According to r2SCAN, kappa-Al2O3 has a nearest neighbours (Al–O) of 1.74 Å.